| Crystal | Symmetry | System | Functional | Substitution energy [eV] |
|---|---|---|---|---|
| inverse spinel In2MgO4 | Imma, No. 74 | Ag substitutional on Mg (AgMg), 1 of 4 replaced | r2SCAN | 6.48 |